Computed values

We ran r2SCAN+rVV10 on orthorhombic BaGeO3(001) grown on rhombohedral AlF3(0001) and found that its separation work is 1.10 J/m^2, its shortest nearest-neighbor distance across the interface is 1.75 angstrom and its interfacial dipole shift is -3.00 eV. We ran r2SCAN with HSE06 band edges on the CaPb3/Si(111) metal-semiconductor junction (remark: this method failed its lab check) and found that its barrier height Φ_Bn is 0.45 eV and its barrier height Φ_Bp is 0.67 eV. We ran r2SCAN+rVV10 on monoclinic CuAl(001) grown on cubic ScPd3(100) and found that its separation work is 4.56 J/m^2, its shortest nearest-neighbor distance across the interface is 2.43 angstrom and its Φ(CuAl) − Φ(ScPd3) is -0.83 eV. We ran DFT (r2SCAN) on Mo-for-Co substitution at the CoSi2/Si0.5Ge0.5 interface, CoSi2(001) ∥ Si0.5Ge0.5(001) (2D concentration of 0.81×10¹⁴ atoms per cm²) (remark: the contact is strongly strained; an idealized interface; this method failed its lab check) and found that its segregation energy from bulk CoSi2 is 0.22 eV. We ran r2SCAN+rVV10 on Pm-3m FeCo(110) on Pm-3m HoTl(100) and found that its separation work is 3.46 J/m^2, its shortest nearest-neighbor distance across the interface is 2.55 angstrom and its Φ(FeCo) − Φ(HoTl) is 1.47 eV. When a film of X1-La2SiO5(10-1) on trigonal Nd2O2Se(01-11) is calculated with r2SCAN+rVV10 with HSE06 band edges (remark: 4f levels left out), the E_v(La2SiO5) - E_v(Nd2O2Se) is -1.93 eV and the E_c(La2SiO5) - E_c(Nd2O2Se) is 1.33 eV. We ran r2SCAN+rVV10 with HSE06 band edges on a film of tetragonal InGaP2(100) [zincblende (110)] on tetragonal RuIn3(101) and found that its E_v(InGaP2) - E_v(RuIn3) is -0.38 eV and its E_c(InGaP2) - E_c(RuIn3) is 0.84 eV. When cubic TiRu(100) grown on X1-La2SiO5(010) is calculated with r2SCAN+rVV10, the shortest nearest-neighbor distance across the interface is 1.92 angstrom and the interfacial dipole shift is 2.29 eV.